Formula & Space group & System & Theory & Remark & Result & experiment \\
\hline
Ga3AlN4 & R3m & (11-20) surface, 6.3 Å film & HSEsol+SOC & - & calculated VBM–CBM gap 2.99 eV & Al0.25Ga0.75N (alloy): optical gap = 4.2 eV (film, nanostructure, 10 K, approximate absorption edge, waveguide layer in GaN quantum dot heterostructure, photoluminescence excitation) \\
La₃PSe₂ & Immm & (001) face, d_slab = 19.2 Å & r2SCAN+SOC & - & DOS within ~0.2 eV of E_F 0.449 states/eV per atom & - \\
Mg3RhCu2In3 & - & (10-10) film, about 13 Å thick (on the ordered crystal's own axes), with Cd for the outermost In & AM05 & - & DOS within ~0.2 eV of E_F 0.426 states/eV per atom & - \\
HfSnS₃Se & P-1 & P replacing Se (PSe), on 1 of 4 sublattice sites & optB88-vdW & - & calculated largest spacing between adjacent energy levels near the Fermi level 0.217 eV; calculated HOMO-LUMO energy gap ΔE_HL 0.000 eV & - \\
YSc₅P₆ & C2/m & (010) face, d_slab = 5.6 Å & N12 & doubtful: it includes the strain energy of another functional's geometry & surface formation energy 1.71 J/m^2 & - \\
ScHf₃Pt₂ & Pmc2₁ & (010) face, d_slab = 8.1 Å & MS0 & doubtful: it includes the strain energy of another functional's geometry & surface formation energy 2.06 J/m^2 & - \\
Y₂PtSi & P2₁/m & - & r2SCAN & - & shortest interatomic distance 2.668 angstrom & - \\
Mg5In4Ga & P4/mmm & - & r2SCAN+rVV10+SOC & - & DOS within ~0.4 eV of E_F 0.348 states/eV per atom & - \\
CaZrIr₂ & P4/mmm & - & PBEsol & - & bulk modulus B_0 131 GPa & - \\
Cs₂MnSnTe₄ & Fddd & (001) face, d_slab = 6.3 Å & HSE06 & - & calculated VBM–CBM gap 1.93 eV & - \\
BiSbOS2 & Cmc21 & - & mBJ & - & calculated VBM–CBM gap 1.48 eV & - \\
Ba₂AuP & R3m & (11-20) face, d_slab = 4.6 Å & r2SCAN & - & calculated VBM–CBM gap 1.33 eV & - \\
PbSnSe₂ & R-3m & - & optB88-vdW & doubtful: it includes the strain energy of another functional's geometry & ΔH_f -0.54 eV per atom & - \\
MgPb4Se5 & C2/m & (100) surface, 18.3 Å film & PBEsol & - & surface formation energy 0.44 J/m^2 & - \\
In₅N₃P₂ & R3m & neutral P-site vacancy (VP) (site 1 of 2), 30 atoms per supercell & PBEsol & doubtful: it relaxed to a cell whose proportions differ from the given one's by over 8% & DOS within ~0.4 eV of E_F 0.159 states/eV per atom & - \\
CdZn2STe2 & I-4m2 & (100) surface, 8.4 Å film & HISS & - & calculated minimum direct energy gap 2.400 eV & - \\
IrInO₄ & P2₁/c & - & r2SCAN & - & a-axis lattice constant 5.711 angstrom; lattice parameter b 4.694 angstrom; unit-cell parameter c 5.534 angstrom & - \\
In2Ga4Te5Se & - & sheet & HSE12 & doubtful & ionization potential 5.70 eV & - \\
BaSrPtSi & R3m & (11-20) face, d_slab = 8.5 Å & r2SCAN+SOC & - & DOS within ~0.2 eV of E_F 0.952 states/eV per atom & - \\
Zr₅GaSn₃ & P6₃/mcm & Ta replacing Zr (TaZr) (8-fold site), on 1 of 20 sublattice sites & r2SCAN & - & a-axis lattice constant 8.675 angstrom; unit-cell parameter c 5.870 angstrom; average of the 8 shortest interatomic distances from the doping site 2.992 angstrom; lattice volume change on a per-atom basis -0.851 % & - \\
L12 TiAl3 & Pm-3m & In substituting for Ti, 1 in 8 & r2SCAN & - & ΔE_sub 3.19 eV & - \\
Sr₃Si₅ & P31m & - & HSE06 & - & DOS within ~0.4 eV of E_F 0.259 states/eV per atom & - \\
BaSeP₂O₈ & C2/m & - & HSE06 & - & calculated VBM–CBM gap 4.40 eV & - \\
Zn7S4Se3 & R3 & Cl substituting for Se, 1 in 6 & r2SCAN+SOC & - & ΔE_sub 1.67 eV & - \\
ordered PtGe₀.₅Si₀.₅ & Pmc2₁ & - & MACE-MPA-0 (machine-learned potential) & - & average volume per atom 16.0 Å^3/atom & - \\
Mg3ZnAl & C2/m & - & HSE06 & doubtful: it includes the strain energy of another functional's geometry & ΔH_f 0.02 eV per atom & - \\
Hf₅ZrB₃N₂ & P1 & - & PET-OMat-S (machine-learned potential) & - & shear sound speed (polycrystalline) 3.192 km s⁻¹; elastic Debye temperature θ_D 433.5 K & - \\
TiTaPtAl₃ & Amm2 & (110) face, d_slab = 8.2 Å & HSE06 & - & calculated VBM–CBM gap 0.00 eV & - \\
CaCu2GeSe4 & I-42m & (100) surface, 15.2 Å film & HSE06 & - & electron affinity (EA) 3.77 eV & - \\
Ti₆ZnBi & Pm-3 & neutral Bi antisite on the Zn site (BiZn), 32 atoms per supercell & r2SCAN & - & avg. 1NN radial relaxation around the defect (+ outward, − inward) 0.099 angstrom; maximum host-atom displacement Δr_max 0.099 angstrom & - \\
γ-Si3N4 & Fd-3m & Nb substituting for Si (6-fold site), 4.17% Nb & MVS & - & calculated largest spacing between adjacent energy levels near the Fermi level 2.026 eV; calculated HOMO-LUMO energy gap ΔE_HL 0.905 eV & undoped Si3N4 (c (cubic), Fd-3m): band gap = 4.8 eV \\
Ag₃NbSe₂Te₂ & Cmm2 & - & PBEsol+DMFT & - & long-time d-shell moment in the paramagnet (maximum over sites) 0.000 μ_B; largest equal-time local magnetic moment of any d shell 1.701 μ_B & - \\